formula	method	remark	ΔE_rxn (species adsorbed separately) [eV]
CH3CHO(ads) → CH2CHO(ads) + H(ads) on the Ru(0001) surface	RPBE//rev-vdW-DF2	not checked against measurements	-0.28
reaction MoCp2Cl2* + SiH3* → MoCp2Cl* + SiH3Cl* on Mo(110)	RPBE//rev-vdW-DF2	this method puts whole depositions too far uphill	-1.81